When trigonal Rh₁₁Y₄Ba₂ (#164) is calculated with PBE, the magnetization M is 0.00 Bohr magnetons per atom. We ran r²SCAN on hexagonal Sn₃AlHf₅ (#193) and found that its magnetization M is 0.00 Bohr magnetons per atom. We ran r²SCAN+rVV10 on IrTlGe (P4/nmm) and found that its magnetization M is 0.00 Bohr magnetons per atom. We ran r²SCAN on rhombohedral Ru₄FeSi₅ (#166) and found that its magnetization M is 0.00 Bohr magnetons per atom. We ran r²SCAN on tetragonal Rh₂LaB₂C (#139) and found that its magnetization M is 0.00 Bohr magnetons per atom. When hexagonal GaZnLa (#186) is calculated with PBEsol, the magnetization M is 0.00 Bohr magnetons per atom. When BaPt (P63/mmc) is calculated with r²SCAN, the magnetization M is 0.00 Bohr magnetons per atom. We ran r²SCAN on monoclinic GeSi₂O₆ (#5) and found that its magnetization M is 0.00 Bohr magnetons per atom. We ran r²SCAN on trigonal Nb₂MgBa₃O₉ (#164) and found that its magnetization M is 0.00 Bohr magnetons per atom. When orthorhombic Sn₂CoLa (#63) is calculated with r²SCAN+rVV10, the magnetization M is 0.00 Bohr magnetons per atom. When orthorhombic YSI (#59) is calculated with HSE06+D3, the magnetization M is 0.00 Bohr magnetons per atom. When tetragonal In₂MgTe₂O₁₀ (#136) is calculated with HSE06+D3, the magnetization M is 0.00 Bohr magnetons per atom. When rhombohedral TaTi₂AgS₆ (#148) is calculated with r²SCAN+rVV10, the magnetization M is 0.00 Bohr magnetons per atom. We ran r²SCAN+rVV10 on monoclinic NbLiOCl₄ (#5) and found that its magnetization M is 0.00 Bohr magnetons per atom. We ran r²SCAN+rVV10 on tetragonal TiZrGa₂Se₂ (#99) (remark: the magnetic order is undecided) and found that its magnetization M is 0.00 Bohr magnetons per atom. When hexagonal CeSbH (#194) is calculated with r²SCAN+rVV10, the magnetization M is 0.00 Bohr magnetons per atom. When tetragonal TcLuO₅ (#82) is calculated with r²SCAN+rVV10, the magnetization M is 0.00 Bohr magnetons per atom. When RbBF4 (P42/nmc) is calculated with r²SCAN, the magnetization M is 0.00 Bohr magnetons per atom. We ran r²SCAN on cubic AlNiSi (#216) and found that its magnetization M is 0.00 Bohr magnetons per atom. When Pa3Al (I4/mmm) is calculated with r²SCAN+rVV10, the magnetization M is 0.00 Bohr magnetons per atom. When tetragonal RuMo₃Ba₂P₄ (#132) is calculated with PBE, the magnetization M is 0.00 Bohr magnetons per atom. We ran r²SCAN on rhombohedral GaAcO₃ (#167) and found that its magnetization M is 0.00 Bohr magnetons per atom. We ran optB86b-vdW on 1T-SnSe2 (P-3m1) and found that its magnetization M is 0.00 Bohr magnetons per atom. When ZrSe2 (P63/mmc) is calculated with optB86b-vdW, the magnetization M is 0.00 Bohr magnetons per atom.